Simulation summary

| Compound | Space group | System | Method | Remark | Result |
|---|---|---|---|---|---|
| gaseous MoCp2H | - | name: bis(cyclopentadienyl)hydridomolybdenum | binary-encounter-Bethe (BEB) theory on G0W0 levels//ωB97X-D3(BJ) | not checked against measurements | maximum total EI cross section 32.4 Å²; electron energy at the ionization cross section maximum 68 eV |
| the reaction SiH2Cl* → SiHCl* + H* on Si/Ti-terminated Ti5Si3(0001) | - | - | RPBE//rev-vdW-DF2 | not checked against measurements; the program warned about an electronic state | reaction energy relative to isolated adsorbed species, without coadsorbate interactions -0.76 eV |
| interstitial of Fe within the atomic layer of free-standing single-layer InSe | - | - | r2SCAN+rVV10 | the same atoms are lower as another defect; not checked against measurements | binding energy of the free neutral atom to the sheet (positive if bound) 2.61 eV |
| pair of In2S3 monolayers isostructural with α-In2Se3 and stacked as AbBcA (lower, fourfold side down) and BaCcB (upper, fourfold side up) | - | under a vertical pressure of 8 GPa, sites lettered from the bottom, anions in capitals | optB86b-vdW | not checked against measurements; a layer's own planes slip at some shifts, so it may keep its form only by symmetry | valence band maximum with respect to the top-surface vacuum level -4.991 eV; conduction band minimum relative to the top vacuum level -4.556 eV |
| amorphous In-Ga oxide (In:Ga = 1:1) | - | O atom (bonded to 4 In at 2.16 to 2.27 Å), defect-free, quenched sample 8 | r2SCAN | such values missed their lab check; a learned potential made the glass | ¹⁷O QCC (C_Q) 2.71 MHz; EFG tensor asymmetry 0.31 |
| 4H-SiC | P63mc | C on Si's site next to Cl on C's site, on the hexagonal site of C and the quasi-cubic site of Si, net spin 0 μB at charge +1 and 1 μB at charge 0 | DD-r2SCAN | - | mass-weighted displacement ΔQ between charge states +1 and 0 1.55 amu^½ Å; maximum displacement of any atom between the q = +1 and q = 0 geometries 0.27 Å |
| interstitial H in amorphous In-W oxide (In:W = 14:1) | - | 156-atom sample no. 5 | r2SCAN + transition-state theory | a learned potential made the glass; the activation energy is too high, to judge by measurements on In-Ga-Zn oxides | Arrhenius E_a of defect diffusivity D, charge +1, 100–400 °C 1.41 eV; log10 of the frequency factor D_0 for diffusion in cm²/s, charge +1, 100–400 °C -0.8 |
| fluorinated monoclinic HfO2(001), with 7.6 bridging F per nm² | - | F atom (bonded to C; one of 2 alike) of intact adsorbed CHF3, coverage 0.95 per nm² | PBEsol ΔSCF on r2SCAN+rVV10 geometries | not checked against measurements; one of several forms of this termination; the surface is metastable, as it has a lower form | chemical shift ΔE_b of the fluorine 1s binding energy relative to fluorine bonded to carbon in CHF3 vapour -0.33 eV |
| α-quartz SiO2 | - | S on the O site paired with Sn on the Si site, net spin 1 μB at charge +1 and 0 μB at charge 0 | HSE06 | such energies were too low in their lab check | classical (Franck-Condon) emission energy for radiative electron capture at charge +1 5.26 eV; E_abs for electron photoemission to the conduction band from q = 0 (vertical) 7.49 eV; vertical luminescence energy for valence-band hole capture, initial defect charge 0 0.33 eV; vertical excitation energy from the VBM to the defect level, initial charge state +1 2.56 eV |
| aqueous cleavage of the Si-O bond of Si(OH)3-OB(OH)3⁻ (a cluster model of borosilicate glass) by water (helped by NH3) | - | 3 further explicit waters, etchant at 1 mol/L, associative path | LC-ωPBE-D3(BJ)/SMD//B3LYP-D4 | this method missed its lab check | Gibbs free energy barrier at 25 °C (largest rise from the reactants or any preceding minimum) 64.6 kJ/mol; log10 of the reaction rate per bond in 1/s from the Eyring equation at 25 °C with 1 M etchant 1.5 |
| the reaction Al(C2H5)(EtCp)* → Al(C2H5)* + (EtCp)* on Al-terminated NiAl(100) | - | - | harmonic transition-state theory on rev-vdW-DF2 | this method missed its lab check on barriers; no saddle, as the path falls straight to the products | common logarithm of the rate constant of the back reaction in s⁻¹ per site, at 300 °C and unit coverages 1.0 |
| C | Fd-3m, #227 | substitutional Al atom paired with a substitutional B atom, charge -1, spin 1/2, about C3v symmetry, nucleus: C with 4 C at 1.52 to 1.55 Å, 2.28 Å from the atom with the most spin, mean of 3 alike | HSE06 | - | ¹³C hyperfine tensor eigenvalue with the smallest absolute value 34.5 MHz; intermediate-magnitude principal value of the ¹³C hyperfine tensor 34.6 MHz; largest-magnitude principal component of the carbon-13 HFC tensor 48.6 MHz; core-polarization contribution to the ¹³C isotropic hyperfine coupling constant -3.87 MHz |
| Sc/H co-substituted tetragonal Hf0.5Zr0.5O2 of space group P42/nmc, with Sc on 6.25% of cation sites and H on 3.12% of anion sites | - | stress-free, one quasi-random Hf15Zr15Sc2O62H2 cell | r2SCAN+rVV10 | this method missed its lab check | energy relative to the polar orthorhombic Pca2_1 phase 49.2 meV per formula unit |
| atomic H adsorbed on Al-terminated γ-TiAl(110) precovered with 3.7 CH3CH(CH3)O per nm² | - | 1.37 nm² cell | rev-vdW-DF2 | the search may have missed a lower arrangement of the layer | shortest adsorbate-to-substrate H–Ti bond distance 1.91 Å; shortest adsorbate-to-substrate H–Al bond distance 1.93 Å |
| amorphous InGaZnO4 with a surface OH density of 6.9 nm⁻² | - | band of the antisymmetric Mo-O stretch of O bonded to Mo (one mode per cell) at the reacting site after the step O-H* + MoO2Cl2 → O-MoO2Cl* + HCl, 1.2 nm² cell | PBEsol | such values missed their lab check in r2SCAN+rVV10; one small patch, and a learned potential made the glass; the product may have lower forms | ν̃_harm 916 cm^-1 |
| diamond cubic Si | Fd-3m | Ge on Si's site next to Se on Si's site, net spin 1 μB at charge +1 and 0 μB at charge 0 | r2SCAN | - | mass-weighted displacement ΔQ between charge states +1 and 0 0.34 amu^½ Å; maximum displacement of any atom between the q = +1 and q = 0 geometries 0.02 Å |